{"formula": "reduced-density amorphous InGaZnO₄ (ρ = 5.53 g cm⁻³)", "case": "O atom (bonded to 3 Ga; 3.03 Å from the defect) at interstitial H (charge -1; as a hydroxyl; nearest metals Ga at 2.4 Å, Zn at 2.5 Å, Zn at 2.5 Å, Zn at 2.9 Å and Ga at 3.1 Å)", "xc": "r2SCAN", "remark": "such values missed their lab check; a learned potential made the glass; it may ionize in a larger cell; metals trap two of the electrons, and in HSE06 such forms are almost never as stable as charge +1; includes a lasting rearrangement of the glass", "C_Q (e²qQ/h) of ¹⁷O [MHz]": 5.56, "asymmetry parameter of the nuclear quadrupole interaction": 0.40}